DFT results

Calculations on trigonal BaCuO₂ (#152) with r2SCAN yield a shear elastic modulus of 26.7 GPa, a modulus of elasticity in tension of 72.8 GPa, a lateral contraction ratio ν of 0.36, a crystal density of 5.90 g/cc, an incompressibility K of 88.0 GPa and a universal anisotropy index A^U of 0.27. Measurements on BaCuO2 (Im-3m) find a bulk modulus of 114 GPa.